* ordered Sn₀.₁₂₅Ge₀.₁₂₅Si₀.₇₅ in P-42m, tetragonal: r2SCAN C33 143.2 GPa, C44 70.60 GPa, ν (Hill average) 0.216, Vickers hardness (empirical model) 8.919 GPa, polycrystalline longitudinal sound velocity 6.931 km/s, S-wave velocity of the polycrystalline material 4.174 km/s